{"compound": "a-InGaZnO4 obtained at a quenching rate of 3 K ps⁻¹", "system": "O atom (neighbours Zn at 1.87 Å (which has 4 O), Ga at 1.90 Å (5 O), In at 2.12 Å (6 O)), defect-free, quenched sample 3", "method": "r2SCAN ΔSCF", "remark": "not checked against measurements; a learned potential made the glass", "O 1s core-level binding energy shift relative to the O average in the defect-free film [eV]": -0.63}